Simulation summary

C6H8I4Hg2N2 in P-1, at 4 GPa by r²SCAN+D3(BJ) -> computed lowest direct band-gap energy E_dir 1.878 eV
KTlC2O6 in R-3, No. 148 by MACE-MPA-0+D3(BJ) (machine-learned potential) (remark: without LO-TO splitting) -> maximum zone-center phonon frequency (no LO-TO splitting) 1321 cm⁻¹
NbCoSe2 in P-4m2, No. 115, +2.4% biaxial strain in the (001) plane by rVV10 -> a-axis length 3.872 angstrom, c lattice constant 5.911 angstrom, crystal density 5.806 g/cc, mean nearest-neighbour (NN) spacing 2.549 angstrom, minimum first-shell distance around Se 2.549 angstrom, first-shell Se bond distance (max.) 2.549 angstrom
SnCd4SSe4 in R3m by r²SCAN+rVV10 -> crystal density 6.610 g/cc, mean nearest-neighbour (NN) spacing 2.822 angstrom, a-axis length 4.028 angstrom, c lattice constant 49.13 angstrom, avg. NN distance at the Cd site (6 neighbors) 2.830 angstrom
Pt3Cu2 in R-3m, No. 166 by PBEsol -> elastic tensor component C33 350.0 GPa, elastic tensor component C44 51.12 GPa, Poisson's ratio (Hill) 0.349, isotropic aggregate VP 4.479 km s⁻¹, vt (polycrystal) 2.158 km s⁻¹, Debye temperature derived from elastic moduli 301.4 K
In6AlP7 in R3m, No. 160 by PET-OMAD-S (machine-learned potential) (remark: without LO-TO splitting) -> maximum zone-center phonon frequency (no LO-TO splitting) 427 cm⁻¹
PbCdSTe in R3m, No. 160 by MS1 -> ΔEf -0.4 eV/atom
LiMgPtBi in F-43m, on the lattice of LiMgPtSb by HSE06 -> Poisson's ratio (Hill) 0.378, isotropic aggregate VP 3.838 km s⁻¹, vt (polycrystal) 1.702 km s⁻¹, Debye temperature derived from elastic moduli 222.9 K
MnP-type vanadium(II) sulfide by PBEsol -> ΔEf -1.1 eV/atom; vs measured: VS (B8, P63/mmc): formation enthalpy = -188 kJ/mol, or -0.974 eV/atom (298 K)
CaYSe2 in R-3m, No. 166, +4.5% biaxial strain in the (0001) plane by HSE06 -> computed energy gap 0.0 eV
MoRh3Pt4 in I4/mmm, No. 139 by PET-OMat-S (machine-learned potential) -> arithmetic mean of the Voigt and Reuss shear moduli 102.8 GPa, modulus of elasticity (Hill average) 270.5 GPa, elastic tensor component C11 350.3 GPa, elastic tensor component C12 183.2 GPa, elastic tensor component C13 202.5 GPa, elastic tensor component C33 322.4 GPa
SiHBr3 in P63, No. 173 by HSE06+BSE -> EB of the lowest-lying direct exciton 2.277 eV, optical gap (lowest bright exciton) 4.273 eV, refractive index at λ = 589 nm from the Bethe–Salpeter equation 1.770